At the HSE06-D3(BJ)//r2SCAN+rVV10 level, the reaction Li* + F* + Hacnac(g) → Li(acnac)* + HF(g) (acnac = 4-iminopent-2-en-2-olate) at a top Li atom (originally bonded to 5 F) on (100) LiF surface (1.18 nm^2 surface supercell) (remark: not checked against measurements) shows a reaction energy of the ligand's uptake of 1.20 eV.
According to r2SCAN+rVV10, the reaction Ti(acnac)2* + Hacnac(g) → Ti(acnac)3* + H* (on O) (acnac = 4-iminopent-2-en-2-olate) at a top Ti atom (originally bonded to 5 O) on clean (110) facet of rutile-structured TiO2 (1.15 nm^2 surface supercell) (remark: not checked against measurements; a state may be metastable; crowded by its periodic images; sensitive to the slab's thickness) has a reaction energy of the ligand's uptake of -0.73 eV.
According to rev-vdW-DF2//r2SCAN+rVV10, the reaction Zn(CH3COO)* + F* + CH3COOH(g) → Zn(CH3COO)2* + HF(g) at a top Zn atom (originally bonded to 5 F) on (110) ZnF2 surface (1.65 nm^2 surface supercell) (remark: not checked against measurements; a state may be metastable) has a reaction energy of the ligand's uptake of -0.18 eV.
At the RPBE//r2SCAN+rVV10 level, the reaction ZrBr3* + F* + HBr(g) → ZrBr4* + HF(g) at the added Zr atom (originally bonded to 6 F) on β-ZrF4(100) bearing one additional ZrF4 unit (1.54 nm^2 surface supercell) (remark: not checked against measurements; a state may be metastable) shows a reaction energy of the ligand's uptake of 0.07 eV.
According to RPBE//r2SCAN+rVV10, the reaction Zr* + en(g) → Zr(en)* (en = ethylenediamine) at a top Zr atom (originally bonded to 6 F) on (100) surface of β-ZrF4 (1.54 nm^2 surface supercell) (remark: not checked against measurements) has a reaction energy of the ligand's uptake of -1.10 eV.
According to ωB97M-V//r2SCAN+rVV10, the reaction Co* + Cl* + H2O(g) → Co(OH)* + HCl(g) at a top Co atom (originally bonded to 5 Cl) on (10-14) CoCl2 surface (1.49 nm^2 surface supercell) (remark: not checked against measurements) has a reaction energy of the ligand's uptake of 0.31 eV.
At the RPBE//r2SCAN+rVV10 level, the reaction Si(Me2amd)* + H(Me2amd)(g) → Si(Me2amd)2* + H* (on O) (Me2amd = N,N'-dimethylacetamidinate) at a top Si atom (originally bonded to 4 O) on amorphous SiO2 with 1.4 free OH per nm² (1.45 nm² cell) (remark: not checked against measurements; a state may be metastable; another Si also takes a fifth neighbour, which the equation doesn't show; one patch of a glass that a learned potential made; the site is in a strained three-membered ring; the surface is metastable, as it has a lower form) shows a reaction energy of the ligand's uptake of 0.00 eV.
At the rev-vdW-DF2//r2SCAN+rVV10 level, the reaction Sc* + F* + CH3COOH(g) → Sc(CH3COO)* + HF(g) at a top Sc atom (originally bonded to 5 F) on ScF3(100) slab at its fivefold-coordinated site (1.62 nm^2 surface supercell) (remark: not checked against measurements; includes a rearrangement of the surface) shows a reaction energy of the ligand's uptake of -0.70 eV.
According to r2SCAN+rVV10, the reaction MnBr* + Cl* + HBr(g) → MnBr2* + HCl(g) at a top Mn atom (originally bonded to 5 Cl) on (10-14) MnCl2 surface (1.58 nm^2 surface supercell) (remark: not checked against measurements) has a reaction energy of the ligand's uptake of -0.10 eV.
At the HSE06-D3(BJ)//r2SCAN+rVV10 level, the reaction La(SCH3)* + Cl* + CH3SH(g) → La(SCH3)2* + HCl(g) at a top La atom (originally bonded to 8 Cl) on LaCl3(10-10) (1.96 nm² cell) (remark: not checked against measurements) shows a reaction energy of the ligand's uptake of 0.33 eV.
According to rev-vdW-DF2//r2SCAN+rVV10, the reaction Pd(N2H4)* + N2H4(g) → Pd(N2H4)2* at a top Pd atom (originally bonded to 4 Cl) on α-PdCl2(110) (1.55 nm² cell) (remark: not checked against measurements) has a reaction energy of the ligand's uptake of -1.83 eV.
At the HSE06-D3(BJ)//r2SCAN+rVV10 level, the reaction Al* + F* + iPrOH(g) → Al(OiPr)* + HF(g) at a top Al atom (originally bonded to 5 F) on α-AlF3(01-12) at its fivefold site (1.92 nm² cell) (remark: not checked against measurements) shows a reaction energy of the ligand's uptake of -0.05 eV.
According to r2SCAN+rVV10, the reaction Mg* + NMe3(g) → Mg(NMe3)* at a top Mg atom (originally bonded to 5 F) on (110) MgF2 surface (1.58 nm^2 surface supercell) (remark: not checked against measurements) has a reaction energy of the ligand's uptake of -1.42 eV.
According to ωB97M-V//r2SCAN+rVV10, the reaction Ga(C2H5)2* + F* + Zn(C2H5)2(g) → Ga(C2H5)3* + ZnF(C2H5)(g) at a top Ga atom (originally bonded to 5 F) on GaF3 (amorphous) (1.39 nm^2 surface supercell) (remark: not checked against measurements; a state may be metastable; one site of one small amorphous model) has a reaction energy of the ligand's uptake of 0.47 eV.
At the rev-vdW-DF2//r2SCAN+rVV10 level, the reaction Cu* + Cl* + C2H6(g) → Cu(C2H5)* + HCl(g) at a top Cu atom (originally bonded to 3 Cl) on (110) CuCl surface (1.60 nm^2 surface supercell) (remark: not checked against measurements; the whole slab distorted, so it may not be the real surface) shows a reaction energy of the ligand's uptake of 1.71 eV.
According to r2SCAN+rVV10, the reaction Ga* + Cl* + CF3COOH(g) → Ga(CF3COO)* + HCl(g) at a top Ga atom (originally bonded to 3 N and 2 Cl) on GaN(0001) at θ(Cl) = 0.75 ML with respect to top-layer Ga (1.05 nm^2 surface supercell) (remark: not checked against measurements; the polar slab has an unscreened field) has a reaction energy of the ligand's uptake of -0.71 eV.
At the rev-vdW-DF2//r2SCAN+rVV10 level, the reaction ZrH3* + F* + SiH4(g) → ZrH4* + SiH3F(g) at a top Zr atom (originally bonded to 6 F; already out on the surface, 6.4 Å from its lattice site) on fluorinated m-ZrO2(-111), F areal density 18.0 × 10¹⁴ cm⁻² (reconstructed surface, 1.33 nm² cell) (remark: not checked against measurements; includes a rearrangement of the surface; the surface has many rebuilt forms, and lower ones may exist; the surface is metastable, as it has a lower form) shows a reaction energy of the ligand's uptake of 0.99 eV.
According to r2SCAN+rVV10, the reaction Ga(dmae)2* + F* + Hdmae(g) → Ga(dmae)3* + HF(g) (dmae = 2-dimethylaminoethoxide) at a top Ga atom (originally bonded to 3 F and 2 O) on (010) surface of fluorinated β-Ga2O3, 11.6 F atoms/nm² (1.37 nm^2 surface supercell) (remark: not checked against measurements; a state may be metastable; crowded by its periodic images; the surface is metastable, as it has a lower form) has a reaction energy of the ligand's uptake of -0.34 eV.
At the r2SCAN+rVV10 level, the reaction PbI* + F* + SiI4(g) → PbI2* + SiFI3(g) at a top Pb atom (originally bonded to 7 F) on (111) surface of β-PbF2 (1.35 nm^2 surface supercell) (remark: not checked against measurements; may include a rearrangement of the surface) shows a reaction energy of the ligand's uptake of -1.11 eV.
According to rev-vdW-DF2//r2SCAN+rVV10, the reaction Mg(CH3)* + F* + CH4(g) → Mg(CH3)2* + HF(g) at a top Mg atom (originally bonded to 3 O and 3 F) on fluorinated MgO(111), with 13.1 F per nm² (1.22 nm^2 surface supercell) (remark: not checked against measurements) has a reaction energy of the ligand's uptake of 3.22 eV.
According to HSE06-D3(BJ)//r2SCAN+rVV10, the reaction SnI2* + F* + HI(g) → SnI3* + HF(g) at a top Sn atom (originally bonded to 6 F) on (001) SnF4 surface (1.65 nm^2 surface supercell) (remark: not checked against measurements; a state may be metastable) has a reaction energy of the ligand's uptake of -0.09 eV.
At the rev-vdW-DF2//r2SCAN+rVV10 level, the reaction Al(acac)* + F* + Hacac(g) → Al(acac)2* + HF(g) at a top Al atom (originally bonded to 3 F and 3 O) on surface-fluorinated α-Al2O3(0001), 10.2 F nm⁻² (reconstructed surface, 1.37 nm² cell) (remark: not checked against measurements; crowded by its periodic images; the surface has many rebuilt forms, and lower ones may exist) shows a reaction energy of the ligand's uptake of -0.33 eV.
According to rev-vdW-DF2//r2SCAN+rVV10, the reaction Si* + F* + CH3COOH(g) → Si(CH3COO)* + HF(g) at a top Si atom (originally bonded to 3 N and 1 F) on F/NH-terminated β-Si3N4(0001) (6.0 F/nm², 6.0 NH/nm²) (1.50 nm^2 surface supercell) (remark: not checked against measurements) has a reaction energy of the ligand's uptake of 0.51 eV.
At the r2SCAN+rVV10 level, the reaction Hf(NMe2)3* + F* + HNMe2(g) → Hf(NMe2)4* + HF(g) at a top Hf atom (originally bonded to 6 F) on amorphous HfF4 (1.39 nm² cell) (remark: not checked against measurements; a state may be metastable; one site of one small amorphous model) shows a reaction energy of the ligand's uptake of 2.20 eV.